Calculated properties

r2SCAN+rVV10 predicts that wurtzite ZnO co-doped with Li (25% of cation sites) and Ga (25% of cation sites) (stress-free, Zn₂₄Li₁₂Ga₁₂O₄₈ SQS supercell, one configuration) has an ECN(Zn) of 3.8, an average bond length of Zn of 1.956 Å, an ECN(Li) of 3.8, an average bond length of Li of 1.942 Å, an ECN(Ga) of 3.8 and an average bond length of Ga of 1.853 Å.
r2SCAN+rVV10 gives wurtzite ZnO with Al on 8.33% of the cation sites and compensating vacancies on 4.17% of the cation sites (stress-free, one quasi-random Zn42Al4O48 cell) an ECN(Zn) of 4.0, an average bond length of Zn of 1.964 Å, an ECN(Al) of 3.9, an average bond length of Al of 1.777 Å, an ECN(O) of 3.7 and an average bond length of O of 1.938 Å.
r2SCAN+rVV10 predicts that wurtzite Al₀.₇₅Sc₀.₂₅N co-doped with Zn (4.17% of cation sites) and Si (4.17% of cation sites) (stress-free, Al₃₂Sc₁₂Si₂Zn₂N₄₈ SQS supercell, one configuration) has an ECN(Zn) of 3.9, an average bond length of Zn of 2.039 Å, an ECN(N) of 3.7 and an average bond length of N of 1.922 Å.
r2SCAN+rVV10 gives B1-phase ZnO with Li occupying 8.33% and In occupying 8.33% of cation sites (stress-free, Zn₄₀Li₄In₄O₄₈ SQS supercell, one configuration) an ECN(Zn) of 5.9, an average bond length of Zn of 2.128 Å, an ECN(In) of 6.0, an average bond length of In of 2.157 Å, an ECN(Li) of 5.7 and an average bond length of Li of 2.174 Å.
r2SCAN+rVV10 predicts that rock salt ZnO with Mg on 66.7% of the cation sites (stress-free, one quasi-random Mg32Zn16O48 cell) has an ECN(Zn) of 6.0, an average bond length of Zn of 2.123 Å, an ECN(Mg) of 6.0, an average bond length of Mg of 2.100 Å, an ECN(O) of 6.0 and an average bond length of O of 2.107 Å.
r2SCAN+rVV10 predicts that Mg-doped layered hexagonal ZnO (33.3% of cation sites, layers held flat) (lattice-matched in plane to wurtzite (0001), biaxially strained by +3%, one SQS supercell (Zn₃₂Mg₁₆O₄₈)) has an ECN(Zn) of 3.9, an average bond length of Zn of 1.969 Å, an ECN(Mg) of 4.4, an average bond length of Mg of 1.981 Å, an ECN(O) of 4.1 and an average bond length of O of 1.974 Å.
r2SCAN+rVV10 gives anatase-phase TiO₂ with 2 Zn substituted for Ti and 2 O atoms removed in a cell of 8 formula units (most stable arrangement identified, P21 cell fully relaxed at 0 GPa) (remark: not checked against measurements; the anatase cell is probably only metastable; the anatase cell is partly reconstructed) an effective co-ordination number of zinc of 4.5, a maximum zinc offset with respect to its site in the ideal structure of 1.24 Å and a maximum oxygen offset with respect to its site in the ideal structure of 1.26 Å.
r2SCAN+rVV10 predicts that zinc-doped Hf₀.₅Zr₀.₅O₂ in the polar Pca2_1 phase, Zn on 9.38% of cation sites with compensating V_O on 4.69% of O sites (stress-free, Zr₁₅Hf₁₄Zn₃O₆₁ SQS supercell, one configuration) has an ECN(Zn) of 4.9, an average bond length of Zn of 2.076 Å, an ECN(Hf) of 6.4, an average bond length of Hf of 2.115 Å, an ECN(Zr) of 6.6 and an average bond length of Zr of 2.140 Å.
r2SCAN+rVV10 gives tetragonal (P42/nmc) Hf0.5Zr0.5O2 with Zn on 3.12% of the cation sites and compensating vacancies on 1.56% of the O sites (clamped to the polar phase's (001) plane at +2% biaxial strain, in its own lowest orientation, one quasi-random Zr16Hf15ZnO63 cell) (remark: the tetragonal cell is distorted, and is tetragonal only on average) an ECN(Zn) of 3.7, an average bond length of Zn of 1.963 Å, an ECN(Hf) of 6.1, an average bond length of Hf of 2.120 Å, an ECN(Zr) of 6.1 and an average bond length of Zr of 2.141 Å.
r2SCAN+rVV10 predicts that zinc blende ZnO with Mg on 4.17% of the cation sites (stress-free, one quasi-random Zn46Mg2O48 cell) has an ECN(Zn) of 4.0, an average bond length of Zn of 1.966 Å, an ECN(Mg) of 4.0, an average bond length of Mg of 1.955 Å, an ECN(O) of 4.0 and an average bond length of O of 1.966 Å.
r2SCAN+rVV10 gives layered hexagonal (held flat) ZnO with Cd on 8.33% of the cation sites (stress-free, one quasi-random Zn44Cd4O48 cell) an ECN(Zn) of 4.4, an average bond length of Zn of 2.026 Å, an ECN(Cd) of 4.8, an average bond length of Cd of 2.212 Å, an ECN(O) of 4.3 and an average bond length of O of 2.036 Å.
r2SCAN+rVV10 predicts that Zn-doped tetragonal (P42/nmc) ZrO₂ with Zn on 3.12% of cation sites and compensating vacancies on 1.56% of O sites (stress-free, Zr₃₁ZnO₆₃ SQS supercell, one configuration) has an ECN(Zn) of 3.7, an average bond length of Zn of 1.976 Å, an ECN(Zr) of 6.7, an average bond length of Zr of 2.153 Å, an ECN(O) of 3.3 and an average bond length of O of 2.149 Å.